Within DFT (r2SCAN), Ga on Si's site next to P on C's site in 4H-SiC (P63mc) (4H polytype, charge 0, Cs symmetry, local vibrational mode: the only one, in a phonon gap) (remark: its lab check passed, but had no case like this) is found to have a ν$_{harm}$ of 644 cm-1.
La impurity in RuSi (Pm-3m) (rich limits set by the pure elements or spontaneous vacancies, ignoring other compounds) was studied in RPBE on r²SCAN geometries (remark: the same calculation in r2SCAN missed its lab check), where its Q (V_Si mechanism, equilibrium, Ru-rich, from the most stable site) equals 1.29 eV and its equilibrium E$_a$ for Si-vacancy-assisted diffusion from the ground-state site, Si-rich equals 1.76 eV.
Within DFT-PBEsol, a (001) SrZrO$_3$/BaZrO$_3$ perovskite SL (1 and 1 cation planes in turn, stress-free, space group P21/m, pseudocubic axes a ≤ b) (remark: the same calculation in r2SCAN+rVV10 missed its lab check) is found to have a soft TO mode frequency for E ∥ a of 119 cm-1, a frequency of the soft mode polarized along b of 105 cm-1, a frequency of the c-polarised soft phonon of 105 cm-1, a soft-mode fraction of the ionic dielectric tensor component ε$_{ion}$,aa of 0.23, a proportion of the ionic dielectric response along b arising from the soft phonon of 0.18 and a soft-mode fraction of the ionic dielectric constant along c of 0.19.
Within harmonic transition-state theory on optB88-vdW//rev-vdW-DF2, the reaction CoCp(CO)2* → Co(cyclo[CCHCHCHCH])(CO)2* + H* on Si-terminated CoSi2(111) precovered with 6.1 I per nm² (1.49 nm² cell) (remark: the same calculation in rev-vdW-DF2 missed its lab check on clean surfaces' barriers; the layer rearranges into a higher form than its reference, and a lower one may exist; the search may have missed a lower arrangement of the layer; may be too fast, as any rise to the separated fragments isn't counted) is found to have a log10(k$_f$/s⁻¹) at 200 °C of -10.4, a log10(k$_f$/s⁻¹) at 300 °C of -6.5, a log10(k$_f$/s⁻¹) at 400 °C of -3.8 and a base-10 logarithm of the reaction probability per incident gas molecule at 300 °C, if not blocked by the layer of -17.9.
Within r²SCAN+rVV10//rev-vdW-DF2, MoOF$_4$* → MoF$_4$* + O* on Mo(110) precovered with 14.3 Al/nm² (1.12 nm² cell) (remark: the same calculation in rev-vdW-DF2 missed its lab check on clean surfaces' barriers; the barrier may be far too high, as the path may not begin at the reactant's lowest pose; the barrier may be far too high, as the top wasn't joined to the reactant; no saddle, as the path falls straight to the products) is found to have an apparent activation energy along the proposed path, relative to the reactant in the gas phase of -3.74 eV.
Within harmonic transition-state theory on rev-vdW-DF2, the reaction iPr-amd* → CH3CH(CH3)NCCH3* + CH3CH(CH3)N* on Al/Cu-terminated θ-CuAl2(101) (iPr-amd: N,N'-diisopropylacetamidinate) (remark: this method missed its lab check on barriers) is found to have a log10(k$_f$/s⁻¹) at 200 °C of 0.2, a log10(k$_f$/s⁻¹) at 300 °C of 2.2, a log10(k$_f$/s⁻¹) at 400 °C of 3.6 and a lg(k$_{rev}$/s⁻¹) at 300 °C, site-normalised, unit coverages of -2.0.
A Hf atom (bonded to 1 H at 1.82 Å and 5 O at 1.95 to 2.69 Å; bonded to the added H; 2.6 Å into the amorphous Hf0.5Zr0.5O2 from the SiO2/Hf0.5Zr0.5O2 interface nearest the channel's lower face) at interstitial H (charge -1; 1.6 Å into the amorphous Hf0.5Zr0.5O2 from the SiO2/Hf0.5Zr0.5O2 interface nearest the channel's lower face) in a stack of Hf0.5Zr0.5O2/SiO2 on Si(001) was studied in r²SCAN ΔSCF on HSE06 geometries (remark: atoms' shifts narrowly missed their lab check; one small model of the interface; includes a wider rearrangement of the stack; without the defect, a final state kept from drawing electrons into an empty level; a final state kept from drawing electrons into an empty level; the frozen core made Hf's shifts 21% too large in test molecules), where its XPS binding-energy shift of Hf 4f from the same atom's defect-free value equals -0.63 eV.
Within DFT (r2SCAN), Ag on Mg's site in MgO (Fm-3m) (net spin 1 μB at charge 0 and 0 μB at charge -1) (remark: this method missed its lab check) is found to have a (0/-) acceptor level above the valence band of 2.08 eV and a (0/-) acceptor level below the conduction band of 3.61 eV.
Within r²SCAN+rVV10//rev-vdW-DF2, CH$_3$O on Ir(211) in the presence of preadsorbed acac (1.6 ligands/nm²) (1.82 nm² cell, acac: acetylacetonate) (remark: the same calculation in rev-vdW-DF2 missed its lab check on clean surfaces; the layer has a lower arrangement that the search missed; the search may have missed a lower arrangement of the layer; the clean surface's cell may differ in width) is found to have an adsorption energy relative to that on the clean surface (positive = destabilized) of 0.10 eV.
A Zn atom (bonded to 4 O; 3.26 Å from the defect) at interstitial H (charge -1; as a hydroxyl; nearest metals Ga at 2.4 Å, Zn at 2.4 Å, Zn at 2.8 Å, Zn at 3.0 Å and Zn at 3.1 Å) in amorphous gallium-zinc oxide (1:5 Ga:Zn) was studied in DFT (r2SCAN) (remark: not checked against measurements; a learned potential made the glass; metals trap two of the electrons, and in HSE06 such forms are almost never as stable as charge +1; includes a lasting rearrangement of the glass; without the cell's charged background, about 0.2 eV higher per unit of positive charge; with the core hole its sign may differ), where its initial-state ΔBE(Zn 1s) vs. the Zn mean in the defect-free film equals 0.01 eV and its initial-state chemical shift of the Zn 1s XPS binding energy from the same atom's defect-free value equals 0.03 eV.
Within ωB97M-V/SMD//B3LYP-D4 with no outer waters, aqueous [AsO2(C2O4)]³⁻ (trigonal pyramidal, singlet, ligand bound by 1 carboxyl O; ligand, in any protonation state: oxalate) is found to have an IAO partial charge of As of 1.16 e, a Knizia IAO charge on the oxalate ligand of -1.80 e and a mean IAO charge per oxido ligand of -1.18 e.
Within r²SCAN with HSE06 band edges, Ru$_{\mathrm{Si}}$ in Si$_2$CN$_4$ (Aea2) (remark: less sure for a partly filled d or f shell; an unsure finite-size correction; the carriers may be the host's own; a charge may not be stable; the host's gap may be too narrow) is found to have a (2-/3-) triple acceptor level above the valence band of 5.12 eV and a (2-/3-) triple acceptor level below the conduction band of 0.66 eV.
Within LAK on r²SCAN geometries, an In atom (bonded to 6 O; 3.63 Å from the defect) at an O vacancy holding one H (charge +1; as H on metal; the missing O was bonded to 1 Ga and 2 Zn; nearest metals Ga at 1.9 Å, Zn at 1.9 Å, Zn at 2.5 Å, Ga at 3.3 Å and Zn at 3.4 Å) in a-InGaZnO (In:Ga:Zn = 1:1:2) (remark: such values missed their lab check, which had only other elements; a learned potential made the glass) is found to have a ¹¹⁵In NQCC (C_Q) of -121 MHz.
the reaction of Ti(CH$_3$O)Br$_3$ with CH$_3$OH to form Ti(CH$_3$O)$_2$Br$_2$ and HBr in the gas phase was studied in ωB97X-D3(BJ), where its S(TS) − S(separated reactants) at 298 K and 1 bar on the singlet spin surface equals -158.9 J/(mol K) and its ZPE correction to the singlet barrier height measured from the isolated reactants equals -11.1 kJ/mol.
Ga on Sn's site next to Zn on Sn's site in rutile SnO2 (P42/mnm) (charge -2, spin 1/2, about Cs symmetry, nucleus: Sn with 6 O at 2.05 to 2.09 Å, 3.63 Å from the atom with the most spin) was studied in DD-PBE0 on HSE06 geometries (remark: the isotropic part lacks core polarization), where its Fermi contact term of the ¹¹⁹Sn hyperfine interaction equals 12.4 MHz and its axial component b of the tin-119 hyperfine tensor (A∥ = A$_{iso}$ + 2b) equals -0.47 MHz.
Within PBEsol on r²SCAN geometries, Y substituted at the Hf position in non-crystalline Hf$_{41}$Si$_{11}$N$_{48}$ (mean over sites) (remark: not checked against measurements; a learned potential made the glass) is found to have a substitutional formation energy referenced to bulk Y and bulk Hf of -0.12 eV.
Within hybrid DFT (HSE06), the S$_{\mathrm{O}}$–V$_{\mathrm{O}}$ complex in HfSiO$_4$ (I4$_1$/amd) (in the lowest form on its migration path) (remark: not checked against measurements) is found to have a minimum principal component of the elastic dipole tensor for q = 0 (positive = expansive) of 0.9 eV, a P$_2$ (q = 0), elastic dipole tensor eigenvalue with P$_1$ ≤ P$_2$ ≤ P$_3$ (positive for expansion) of 6.6 eV and a maximum eigenvalue of the elastic dipole tensor P$_{ij}$ for q = 0 (positive = expansive) of 23.9 eV.
The band of the symmetric Cu-O stretch of O bonded to three Cu and Ru (2 modes per cell) at the reacting site after the step RuO4 → RuO3* + O* on clean Cu(111) (0.9 nm² cell) was studied in r²SCAN+rVV10 (remark: not checked against measurements; the product may have lower forms), where its IR intensity per cell with the field normal to the surface equals 1.8 km/mol.
the aqueous cleavage of the Si-O bond of Si(CH3)F2-OSiH3 (a cluster model of a low-k organosilicate) by HF (3 further explicit waters, etchant at 1 mol/L, associative path) was studied in ωB97M-V/C-PCM//B3LYP-D4 (remark: this method missed its lab check), where its G(reactant complex) − G(separated reactants) at 25 °C equals 38.4 kJ/mol, its ΔG$_{TS1}$ vs. isolated reactants (Si–F bond making plus 2 H transfers, T = 25 °C) equals 60.1 kJ/mol, its free energy of intermediate 1 (adduct) at 25 °C with respect to the separated reactants equals 55.4 kJ/mol, its Gibbs energy ΔG of transition state 2 (transfer of hydrogen) relative to the infinitely separated reactants at 25 °C equals 62.0 kJ/mol, its G(INT2, adduct) − G(separated reactants) at 25 °C equals 51.9 kJ/mol and its Gibbs free energy of TS3 (Si-O bond cleavage) relative to the separated reactants at 25 °C equals 50.9 kJ/mol.
Within DD-r²SCAN, the C$_{\mathrm{Si}}$–F$_{\mathrm{i}}$ complex in α-quartz SiO$_2$ (net spin 0 μB at charge +1 and 1 μB at charge 0) (remark: the same atoms are lower as another defect; a lower electronic state was found; it has rearranged away from the named sites; such values missed their lab check) is found to have an E$_{rel}$ (q = +1, from the q = 0 geometry) of 5.13 eV and an E$_{rel}$ (q = 0, from the q = +1 geometry) of 4.65 eV.
the complexation reaction [WO$_4$]²⁻ + C$_2$H$_4$O$_3$ = [WO$_2$(C$_2$H$_2$O$_3$)(OH)$_2$]²⁻ in water (ligand, in any protonation state: glycolate) was studied in PBE0-D3(BJ)/SMD//B3LYP-D4 with no outer waters (remark: not checked against measurements, and ωB97M-V/SMD's mean absolute error on binding constants is 9.3 log units), where its log10(K$_{eq}$) at T = 25 °C equals 3.5.
the 8-formula-unit CaTiO$_3$ perovskite supercell with 1 In substituted for Ti and 1 F for O (lowest arrangement found, stress-free, space group P1, pseudocubic axes a ≤ b ≤ c) was studied in DFT-PBEsol (remark: the same calculation in r2SCAN+rVV10 missed its lab check; functionals disagree on how polar it is; the cell is polar, so this may be a frozen ferroelectric's response), where its soft TO mode frequency for E ∥ a equals 89 cm-1, its frequency of the soft mode polarized along b equals 80 cm-1, its frequency of the c-polarised soft phonon equals 89 cm-1, its soft-mode fraction of the ionic dielectric tensor component ε$_{ion}$,aa equals 0.28, its proportion of the ionic dielectric response along b arising from the soft phonon equals 0.38 and its soft-mode fraction of the ionic dielectric constant along c equals 0.12.
An O atom (bonded to 4 Zn at 1.89 to 2.08 Å) in amorphous In-Zn oxide (In:Zn = 1:3) (defect-free, quenched sample 5) was studied in LAK on r²SCAN geometries (remark: such values missed their lab check; a learned potential made the glass), where its oxygen-17 quadrupolar coupling C_Q equals 2.30 MHz.
gaseous SiCl3(dmae) (name: trichloro(2-dimethylaminoethoxy)silane) was studied in G0W0@ωB97X-D3(BJ)//ωB97X-D3(BJ), where its binding energy of occupied level 13 counted down from the HOMO, degenerate levels counted once equals 14.4 eV, its binding energy of occupied level 14 counted down from the HOMO, degenerate levels counted once equals 15.0 eV, its binding energy of occupied level 15 counted down from the HOMO, degenerate levels counted once equals 15.5 eV, its binding energy of occupied level 16 counted down from the HOMO, degenerate levels counted once equals 15.9 eV, its binding energy of occupied level 17 counted down from the HOMO, degenerate levels counted once equals 16.2 eV and its binding energy of occupied level 18 counted down from the HOMO, degenerate levels counted once equals 16.8 eV.